Calculated properties

Within LDA, SnGeO4 [P-3m1] (-1% biaxial strain in the (0001) plane) is found to have a cell volume per atom of 11.8 A^3/atom.

Ga$_{2}$MnTi [Cmmm, No. 65] (under biaxial strain of +0.75% in the (001) plane) was studied in SevenNet-l3i5 (machine-learned potential), where its total energy per atom referenced to zero strain equals 0.552 meV atom⁻¹ and its mean in-plane stress σ$_{∥}$ (positive = tensile) equals 0.793 GPa.

Within PBE0@PBE, GeN$_{4}$SiSn [Cm, No. 8] is found to have a calculated direct gap E$_{g}$,dir of 3.017 eV.

TiSiC2 [P3m1] (-0.8% biaxial strain in the (0001) plane) was studied in PBEsol, where its cell length a equals 3.178 Å, its c equals 20.94 Å, its crystallographic density D$_{x}$ equals 3.626 g/cm³, its average nearest-neighbor distance equals 1.916 Å, its min. Ti–1NN distance equals 1.964 Å and its maximum distance from Ti to its first-shell neighbors equals 2.092 Å.